DFT results

Task: estimate the HSE06 result for Si_Hf-Ti_Hf in ferroelectric orthorhombic hafnium oxide (charge +1, spin 1/2, about C1 symmetry, nucleus: Hf with 7 O at 2.00 to 2.47 Å, 2.47 Å from the atom with the most spin) (remark: a lower, rearranged state exists; the electron may be partly the host's own; the isotropic part lacks core polarization).
Answer: ¹⁷⁷Hf principal hyperfine coupling constant (smallest in magnitude) -4.98 MHz, hafnium-177 hyperfine interaction tensor eigenvalue with the middle absolute value -5.14 MHz and ¹⁷⁷Hf principal hyperfine coupling constant (largest in magnitude) -5.32 MHz